Calculated properties

formula; space group; system; functional; remark; E_f [eV]
Al₅Mg₇Sr; Cm; neutral He interstitial (Heᵢ), 26-atom cell, μi = μi(pure element); GGA-PBEsol; -; 1.7
Ca₂FeLaO₆; R3̄; neutral H interstitial (Hᵢ), 40-atom cell, μi = μi(pure element); GGA-PBEsol; not the ground state; -0.8
CaFe2SiP; I4mm; neutral Si-on-Fe antisite, 25-atom cell, from the pure elements; SevenNet-0 (machine-learned potential); -; 0.6
Y2RuNi3P4; P-4m2; neutral P vacancy (site 1 of 3), 30-atom cell, from the pure elements; optB86b-vdW; doubtful: it includes the strain energy of another functional's geometry; 0.9
BFeNi; Pmma; neutral vacant B site (Va_B) (next to 3 Fe and 6 Ni), 36-atom cell, μi = μi(pure element); r2SCAN+rVV10; doubtful: it includes the strain energy of another functional's geometry; 1.5
NiGa2Al; P21/m; neutral Al-on-Ni antisite, 24-atom cell, from the pure elements; PET-OMat-S (machine-learned potential); -; 1.9
BaCoH₆K; F4̄3m; neutral vacant H site (Va_H), 36-atom cell, μi = μi(pure element); r²SCAN; -; 1.2
CdS₂TeZn₂; P3m1; neutral Li interstitial (Liᵢ), 24-atom cell, μi = μi(pure element); r2SCAN+D3(BJ); -; 0.2
Pt₂S₃Se₅Ti₂; Pm; neutral vacant Pt site (Va_Pt) (site 2 of 2), 24-atom cell, μi = μi(pure element); r2SCAN+D3(BJ); -; 4.0
Ga4P3As; P2221; neutral P-on-As antisite, 32-atom cell, from the pure elements; r²SCAN; -; -0.2
Zr4CoGa; P4/mcc; neutral Ga-on-Co antisite, 24-atom cell, from the pure elements; r²SCAN; -; -0.8
NbTi₂Zn; P4/mmm; neutral vacant Ti site (Va_Ti), 32-atom cell, μi = μi(pure element); r2SCAN+D3(BJ); -; 2.6
V₅W₁₁; P4/mmm; neutral vacant W site (Va_W) (site 4 of 4), 32-atom simulation cell, V-rich chemical potentials; LDA; doubtful: it includes the strain energy of another functional's geometry; 4.5
GaPdRuZr; I4̄m2; neutral Ru on the Ga site (Ru_Ga), 32-atom cell, μi = μi(pure element); PET-OMat-S (machine-learned potential); -; 1.7
Hf2Zr2TiSe10; P3m1; neutral Zr-on-Hf antisite (site 1 of 2), 45-atom cell, from the pure elements; r2SCAN+D3(BJ); -; -0.1
GePd₃Y₄; Pmm2; neutral vacant Y site (Va_Y) (next to 4 Ge and 3 Pd), 32-atom cell, μi = μi(pure element); HSE; doubtful: it includes the strain energy of another functional's geometry; 3.5
Ge₃SnTe₄; R3m; neutral vacant Ge site (Va_Ge), 32-atom cell, μi = μi(pure element); r²SCAN; -; 0.3
Y2Zr2N3; P-1; neutral N vacancy (next to 3 Y and 3 Zr), 35-atom cell, from the pure elements; GGA-PBEsol; -; 4.4
HfTi4N4; I4/m; neutral Ti interstitial, 36-atom cell, from the pure elements; r²SCAN; -; 6.9
LaNRhSi; P4/nmm; neutral Si on the Rh site (Si_Rh), 32-atom cell, μi = μi(pure element); HSE; doubtful: it includes the strain energy of another functional's geometry; 2.6
Cd₇HgS₆Te₂; P3m1; neutral vacant S site (Va_S) (site 6 of 6), 48-atom cell, μi = μi(pure element); GGA-PBEsol; -; 2.3
Fe₄HfMg; F4̄3m; neutral Fe on the Hf site (Fe_Hf), 24-atom cell, μi = μi(pure element); GGA-PBEsol; -; 2.0
BeZnTe2; P3m1; neutral Te interstitial, 36-atom cell, from the pure elements; GGA-PBEsol; -; 2.6
IrCo7; Fm-3m; neutral Co vacancy (next to 10 Co and 2 Ir), 32-atom cell, Ir-rich; HSE; doubtful: it includes the strain energy of another functional's geometry; 1.6
AlMgNY₂; P4/mmm; neutral Mg on the Al site (Mg_Al), 40-atom cell, μi = μi(pure element); PET-OMAD-S (machine-learned potential); -; 1.1
Ba₂CoCu₂O₂S₂; I4/mmm; neutral vacant Cu site (Va_Cu), 36-atom cell, μi = μi(pure element); vdW-DF2; doubtful: it includes the strain energy of another functional's geometry; -0.3
AsHLi₂Sr; Cmcm; neutral Li self-interstitial (Liᵢ), 40-atom cell, μi = μi(pure element); SevenNet-l3i5 (machine-learned potential); -; 0.6
Se₆Sn₂Zr; -; neutral Zr on the Sn site (Zr_Sn) in a sheet, 36-atom cell, μi = μi(pure element); PET-OMat-S (machine-learned potential); -; -3.1
GeO₈TiZr₂; P1; neutral Ge on the Zr site (Ge_Zr) (site 1 of 2), 36-atom cell, μi = μi(pure element); AM05; doubtful: it includes the strain energy of another functional's geometry; 5.5
In5Al3Sb8; Cm; neutral In vacancy (site 4 of 5), 48-atom cell, from the pure elements; GGA-PBEsol; -; 1.9
FeSeS; P21/c; neutral S interstitial, 24-atom cell, from the pure elements; SevenNet-l3i5 (machine-learned potential); -; 3.2
AlPt₅; P4/mmm; neutral vacant Pt site (Va_Pt) (site 2 of 3), 54-atom simulation cell, Al-rich chemical potentials; LDA; doubtful: it includes the strain energy of another functional's geometry; 1.3